CdTe, substitutional O impurity at the Te site (O(Te)), under the most favourable growth conditions for the dopant, Δμ_O = -2.63 eV and Δμ_Te = -1.03 eV relative to the elemental phases by r²SCAN+rVV10 with HSE06 band edges (remark: not checked against measurements) => energy of formation for net charge +2 with the electron chemical potential at the VBM 2.29 eV, energy of formation for net charge 0 with the electron chemical potential at the VBM 1.31 eV, energy of formation for net charge -1 with the electron chemical potential at the VBM 2.98 eV, energy of formation for net charge -2 with the electron chemical potential at the VBM 4.91 eV, formation energy ΔE_f with the Fermi level at the center of the bandgap 1.31 eV
ordered inverse spinel O₄SnZn₂ in P4₁22, no. 91, substitutional As impurity at the O site (As(O)), Wyckoff site 8d, coordinated by 3 Zn and 1 Sn at an average distance of 2.04 Å, chemical potentials fixed at their pure-element values by HSE06 (remark: a lower state may be missing; an unsure finite-size correction; not checked against measurements) => energy of formation for net charge +7 with the electron chemical potential at the VBM -3.92 eV
orthorhombic O₂Zr in Pca2₁, no. 29, interstitial Fe (Feᵢ), growth conditions chosen to minimise the dopant's formation energy, Fe chemical potential 0 eV referenced to the element by r²SCAN with HSE06 band edges (remark: a lower state may be missing; not checked against measurements) => energy of formation for net charge -2 with the electron chemical potential at the VBM 13.45 eV, formation energy ΔE_f with the Fermi level at the center of the bandgap 2.79 eV
cubic O₃Sc₂ in Ia3̄, no. 206, interstitial Au (Auᵢ), chemical potentials referenced to the elemental phases by HSE06 (remark: a lower state may be missing; not checked against measurements) => energy of formation for net charge -1 with the electron chemical potential at the VBM 10.75 eV
ordered Hf₀.₅Zr₀.₅O₂ in P1̄, no. 2, substitutional Fe impurity at the Zr site (Fe(Zr)), ordered phase of the alloy, optimal growth conditions for incorporation, chemical potentials of -2.59 eV (Fe) and -9.04 eV (Zr) relative to their elemental references by r²SCAN with HSE06 band edges (remark: not checked against measurements) => energy of formation for net charge +1 with the electron chemical potential at the VBM 1.08 eV, energy of formation for net charge 0 with the electron chemical potential at the VBM 2.14 eV, energy of formation for net charge -1 with the electron chemical potential at the VBM 3.35 eV, energy of formation for net charge -2 with the electron chemical potential at the VBM 7.06 eV, formation energy ΔE_f with the Fermi level at the center of the bandgap 0.66 eV
GaAl3P4 in P-43m, interstitial C, an ordered alloy, in the growth that favours it most, with chemical potentials relative to the elements of 0 eV for C by r²SCAN with HSE06 band edges (remark: a lower state may be missing; not checked against measurements) => energy of formation for net charge +2 with the electron chemical potential at the VBM 3.28 eV, energy of formation for net charge +1 with the electron chemical potential at the VBM 3.49 eV, energy of formation for net charge 0 with the electron chemical potential at the VBM 4.32 eV, energy of formation for net charge -1 with the electron chemical potential at the VBM 6.18 eV, energy of formation for net charge -2 with the electron chemical potential at the VBM 8.25 eV, formation energy ΔE_f with the Fermi level at the center of the bandgap 4.32 eV
tetragonal ordered Mg₀.₅Zn₀.₅Se in P4̄m2, no. 115, substitutional Sr impurity at the Mg site (Sr(Mg)), ordered phase of the alloy, optimal growth conditions for incorporation, chemical potentials of -3.08 eV (Sr) and -1.29 eV (Mg) relative to their elemental references by r²SCAN+rVV10 with HSE06 band edges (remark: not converged with the cell's size; not checked against measurements) => energy of formation for net charge +2 with the electron chemical potential at the VBM 1.67 eV, energy of formation for net charge 0 with the electron chemical potential at the VBM 1.50 eV, formation energy ΔE_f with the Fermi level at the center of the bandgap 1.50 eV
cubic O₃SrTi in Pm3̄m, no. 221, substitutional vanadium impurity at the Ti site, under the most favourable growth conditions for the dopant, Δμ_V = -0.24 eV and Δμ_Ti = -2.32 eV relative to the elemental phases by r²SCAN with HSE06 band edges (remark: not checked against measurements) => energy of formation for net charge +1 with the electron chemical potential at the VBM -2.16 eV, energy of formation for net charge 0 with the electron chemical potential at the VBM 0.08 eV, energy of formation for net charge -1 with the electron chemical potential at the VBM 2.74 eV, energy of formation for net charge -2 with the electron chemical potential at the VBM 5.61 eV, formation energy ΔE_f with the Fermi level at the center of the bandgap -0.50 eV
InAl3As4 in P-43m, Ba on Al's site, an ordered alloy, in the growth that favours it most, with chemical potentials relative to the elements of -2.64 eV for Ba and -1.1 eV for Al by r²SCAN with HSE06 band edges + a polaron self-interaction correction (remark: not converged with the cell's size; not checked against measurements) => energy of formation for net charge 0 with the electron chemical potential at the VBM 3.10 eV
HfSiO4 in I41/amd, W on Si's site, in the growth that favours it most, with chemical potentials relative to the elements of -0.04 eV for W and -3.03 eV for Si by r²SCAN with HSE06 band edges (remark: not checked against measurements) => energy of formation for net charge +2 with the electron chemical potential at the VBM -4.45 eV, energy of formation for net charge +1 with the electron chemical potential at the VBM -1.07 eV, energy of formation for net charge 0 with the electron chemical potential at the VBM 3.28 eV, energy of formation for net charge -1 with the electron chemical potential at the VBM 8.81 eV, energy of formation for net charge -2 with the electron chemical potential at the VBM 15.10 eV, energy of formation for net charge -3 with the electron chemical potential at the VBM 20.93 eV
rock-salt PbSe in Fm-3m, Sn on Pb's site, in the growth that favours it most, with chemical potentials relative to the elements of -0.58 eV for Sn and -0.96 eV for Pb by r²SCAN+rVV10 with HSE06 band edges (remark: the defect may not keep this charge in a larger cell; not checked against measurements) => energy of formation for net charge +2 with the electron chemical potential at the VBM 0.55 eV, energy of formation for net charge +1 with the electron chemical potential at the VBM 0.39 eV
cubic ordered In₀.₂₅Al₀.₇₅P in P4̄3m, no. 215, substitutional Mg impurity at the In site (Mg(In)), ordered phase of the alloy, optimal growth conditions for incorporation, chemical potentials of -1.25 eV (Mg) and -0.57 eV (In) relative to their elemental references by r²SCAN with HSE06 band edges (remark: not checked against measurements) => energy of formation for net charge +1 with the electron chemical potential at the VBM 2.38 eV, energy of formation for net charge -1 with the electron chemical potential at the VBM 1.75 eV, formation energy ΔE_f with the Fermi level at the center of the bandgap 0.55 eV
zinc-blende InSb in F-43m, Ir on In's site, in the growth that favours it most, with chemical potentials relative to the elements of -0.71 eV for Ir and -0.12 eV for In by r²SCAN+rVV10 with HSE06 band edges (remark: an unsure finite-size correction; not checked against measurements) => energy of formation for net charge +1 with the electron chemical potential at the VBM 2.41 eV, energy of formation for net charge 0 with the electron chemical potential at the VBM 2.64 eV, energy of formation for net charge -1 with the electron chemical potential at the VBM 3.26 eV, energy of formation for net charge -2 with the electron chemical potential at the VBM 4.19 eV, formation energy ΔE_f with the Fermi level at the center of the bandgap 2.59 eV
α-MoO₃ in Pnma, no. 62, interstitial W (Wᵢ), chemical potentials referenced to the elemental phases by HSE06 (remark: a lower state may be missing; a hybrid suits this metal reservoir poorly; not checked against measurements) => energy of formation for net charge 0 with the electron chemical potential at the VBM -0.79 eV
tetragonal ordered In₀.₅Al₀.₅P in P4̄m2, no. 115, substitutional La impurity at the In site (La(In)), under the most favourable growth conditions for the dopant, Δμ_La = -2.87 eV and Δμ_In = 0 eV relative to the elemental phases by r²SCAN with HSE06 band edges (remark: the defect may not keep this charge in a larger cell; not checked against measurements) => energy of formation for net charge +2 with the electron chemical potential at the VBM 3.15 eV, energy of formation for net charge +1 with the electron chemical potential at the VBM 2.60 eV
cubic ordered Mg₀.₁₂₅Zn₀.₈₇₅Se in F4̄3m, no. 216, substitutional Sb impurity at the Se site (Sb(Se)), ordered-alloy host, Wyckoff position 16e, coordinated by 4 Zn atoms (mean bond length 2.47 Å), growth limit most favourable to the defect, Δμ(Sb) = -0.15 eV, Δμ(Se) = -1.7 eV vs. the elemental phases by r²SCAN with HSE06 band edges (remark: not checked against measurements) => energy of formation for net charge +2 with the electron chemical potential at the VBM 0.69 eV, energy of formation for net charge +1 with the electron chemical potential at the VBM 0.65 eV, energy of formation for net charge 0 with the electron chemical potential at the VBM 1.12 eV, energy of formation for net charge -1 with the electron chemical potential at the VBM 2.29 eV, formation energy ΔE_f with the Fermi level at the center of the bandgap 1.05 eV
monoclinic BiSbTe₃ in P2/m, no. 10, substitutional Gd impurity at the Sb site (Gd(Sb)), ordered phase of the alloy, optimal growth conditions for incorporation, chemical potentials of -3.86 eV (Gd) and 0 eV (Sb) relative to their elemental references by r²SCAN+rVV10 with HSE06 band edges (remark: an unsure finite-size correction; the guest's 4f shell is frozen; not checked against measurements) => energy of formation for net charge 0 with the electron chemical potential at the VBM 0.25 eV, formation energy ΔE_f with the Fermi level at the center of the bandgap 0.25 eV
beta-N₄Si₃, substitutional P impurity at the Si site (P(Si)), chemical potentials referenced to the elemental phases by HSE06 (remark: an unsure finite-size correction; not checked against measurements) => energy of formation for net charge -5 with the electron chemical potential at the VBM 29.54 eV
zircon (O₄SiZr), interstitial B (Bᵢ), growth conditions chosen to minimise the dopant's formation energy, B chemical potential -0.16 eV referenced to the element by r²SCAN with HSE06 band edges (remark: a lower state may be missing; an unsure finite-size correction; not checked against measurements) => energy of formation for net charge +3 with the electron chemical potential at the VBM -8.09 eV, formation energy ΔE_f with the Fermi level at the center of the bandgap 1.58 eV
cubic ordered Ga₀.₇₅Al₀.₂₅P in P4̄3m, no. 215, interstitial Li (Liᵢ), ordered alloy, under the most favorable growth conditions for the defect, Δμ_Li = -0.9 eV relative to the elemental phase by r²SCAN with HSE06 band edges + a hydrogenic model with r²SCAN's band mass (remark: a lower state may be missing; not checked against measurements) => energy of formation for net charge 0 with the electron chemical potential at the VBM 1.71 eV
triclinic ordered GeSe₀.₂₅S₀.₇₅ in P1̄, no. 2, substitutional F impurity at the Se site (F(Se)), ordered phase of the alloy, optimal growth conditions for incorporation, chemical potentials of -3.34 eV (F) and -0.48 eV (Se) relative to their elemental references by r²SCAN+rVV10 with HSE06 band edges (remark: not checked against measurements) => energy of formation for net charge +1 with the electron chemical potential at the VBM 0.49 eV, energy of formation for net charge 0 with the electron chemical potential at the VBM 1.75 eV, energy of formation for net charge -1 with the electron chemical potential at the VBM 2.39 eV, formation energy ΔE_f with the Fermi level at the center of the bandgap 1.29 eV
cubic ordered Mg₀.₇₅Cd₀.₂₅Te in P4̄3m, no. 215, substitutional Cu impurity at the Cd site (Cu(Cd)), ordered phase of the alloy, optimal growth conditions for incorporation, chemical potentials of -0.07 eV (Cu) and -0.94 eV (Cd) relative to their elemental references by r²SCAN+rVV10 with HSE06 band edges (remark: not checked against measurements) => energy of formation for net charge +1 with the electron chemical potential at the VBM 0.78 eV, energy of formation for net charge 0 with the electron chemical potential at the VBM 1.04 eV, energy of formation for net charge -1 with the electron chemical potential at the VBM 1.93 eV, formation energy ΔE_f with the Fermi level at the center of the bandgap 0.55 eV
cubic AsB in F4̄3m, no. 216, interstitial Pd (Pdᵢ), growth conditions chosen to minimise the dopant's formation energy, Pd chemical potential -1.03 eV referenced to the element by r²SCAN with HSE06 band edges (remark: a lower state may be missing; not checked against measurements) => energy of formation for net charge 0 with the electron chemical potential at the VBM 5.54 eV, formation energy ΔE_f with the Fermi level at the center of the bandgap 5.54 eV
AlN, substitutional K impurity at the Al site (K(Al)), chemical potentials referenced to the elemental phases by HSE06 (remark: not checked against measurements) => energy of formation for net charge -2 with the electron chemical potential at the VBM 13.67 eV
monoclinic Al₃N₄Y in Cm, no. 8, substitutional Re impurity at the Y site (Re(Y)), ordered phase of the alloy, optimal growth conditions for incorporation, chemical potentials of 0 eV (Re) and -2.89 eV (Y) relative to their elemental references by r²SCAN with HSE06 band edges (remark: the host itself is unstable; the chemical potentials are unsure; an unsure finite-size correction; not checked against measurements) => energy of formation for net charge +4 with the electron chemical potential at the VBM -4.55 eV, energy of formation for net charge +3 with the electron chemical potential at the VBM -4.27 eV, energy of formation for net charge -3 with the electron chemical potential at the VBM 12.79 eV
orthorhombic CN₄Si₂ in Aea2, no. 41, substitutional Ru impurity at the Si site (Ru(Si)), chemical potentials referenced to the elemental phases by HSE06 (remark: a hybrid suits this metal reservoir poorly; not checked against measurements) => energy of formation for net charge -3 with the electron chemical potential at the VBM 18.53 eV
alpha-As₂Se₃, substitutional vanadium impurity at the As site, Wyckoff 4e, CN = 3 (Se), ⟨d⟩ = 2.42 Å, best-case growth for incorporation, μ − μ(element) = -2.22 eV for V and 0 eV for As by r²SCAN+rVV10 with HSE06 band edges (remark: not checked against measurements) => energy of formation for net charge +2 with the electron chemical potential at the VBM 0.94 eV, energy of formation for net charge +1 with the electron chemical potential at the VBM 0.82 eV, energy of formation for net charge 0 with the electron chemical potential at the VBM 1.38 eV, energy of formation for net charge -1 with the electron chemical potential at the VBM 2.73 eV, energy of formation for net charge -2 with the electron chemical potential at the VBM 4.83 eV, formation energy ΔE_f with the Fermi level at the center of the bandgap 1.38 eV
luzonite Ga₀.₇₅Al₀.₂₅As, substitutional Ag impurity at the Ga site (Ag(Ga)), ordered phase of the alloy, optimal growth conditions for incorporation, chemical potentials of 0 eV (Ag) and -0.9 eV (Ga) relative to their elemental references by r²SCAN with HSE06 band edges (remark: not checked against measurements) => energy of formation for net charge 0 with the electron chemical potential at the VBM 1.80 eV, energy of formation for net charge -1 with the electron chemical potential at the VBM 2.22 eV, energy of formation for net charge -2 with the electron chemical potential at the VBM 3.03 eV, formation energy ΔE_f with the Fermi level at the center of the bandgap 1.36 eV
galena (PbS) in Fm3̄m, no. 225, interstitial C (Cᵢ), growth conditions chosen to minimise the dopant's formation energy, C chemical potential 0 eV referenced to the element by r²SCAN+rVV10 with HSE06 band edges (remark: a lower state may be missing; not checked against measurements) => energy of formation for net charge +4 with the electron chemical potential at the VBM 3.57 eV, energy of formation for net charge +3 with the electron chemical potential at the VBM 3.80 eV, energy of formation for net charge +2 with the electron chemical potential at the VBM 3.97 eV, energy of formation for net charge +1 with the electron chemical potential at the VBM 4.17 eV, energy of formation for net charge 0 with the electron chemical potential at the VBM 4.42 eV, energy of formation for net charge -1 with the electron chemical potential at the VBM 5.09 eV
tungstenite (S₂W) in P6₃/mmc, no. 194, interstitial Ti (Tiᵢ), chemical potentials referenced to the elemental phases by HSE06 (remark: a lower state may be missing; a hybrid suits this metal reservoir poorly; not checked against measurements) => energy of formation for net charge +2 with the electron chemical potential at the VBM -0.28 eV
PbZrO3 in Pbam, W on Pb's site, on the 4h site with 8 O neighbours at a mean 2.73 Å, in the growth that favours it most, with chemical potentials relative to the elements of -2.56 eV for W and 0 eV for Pb by r²SCAN with HSE06 band edges (remark: not checked against measurements) => energy of formation for net charge +4 with the electron chemical potential at the VBM -5.42 eV, energy of formation for net charge +3 with the electron chemical potential at the VBM -2.91 eV, energy of formation for net charge +2 with the electron chemical potential at the VBM -0.60 eV, energy of formation for net charge +1 with the electron chemical potential at the VBM 2.67 eV, energy of formation for net charge -1 with the electron chemical potential at the VBM 8.72 eV, energy of formation for net charge -2 with the electron chemical potential at the VBM 11.94 eV
zinc-blende Ge₀.₅Si₀.₅ in F4̄3m, no. 216, substitutional vanadium impurity at the Si site, under the most favourable growth conditions for the dopant, Δμ_V = -1.39 eV and Δμ_Si = 0 eV relative to the elemental phases by r²SCAN with HSE06 band edges (remark: not checked against measurements) => energy of formation for net charge -1 with the electron chemical potential at the VBM 3.70 eV, energy of formation for net charge -2 with the electron chemical potential at the VBM 5.31 eV, formation energy ΔE_f with the Fermi level at the center of the bandgap 3.15 eV